DFT results

Formula	Case	Method	Remark	Mean d_C-Cu at the adsorbate-surface interface [Å]	Mean qB of the largest adsorbed fragment of each molecule [e]	Change in the cell's dipole moment from the uninhibited surface (positive if its positive end points outward) [e Å]
pristine Cu(111)	full inhibitor layer of methoxytrimethylsilane (bound by SiMe3(OMe) → SiC4H11O* + ½ H2), 1.48 nm² cell, 2.7 molecules per nm²	r²SCAN+rVV10	the full layer is bonded otherwise than a lone molecule; the full layer is unfavourable at 200 °C and 100 Pa; this layer may not form	2.20	-0.43	1.41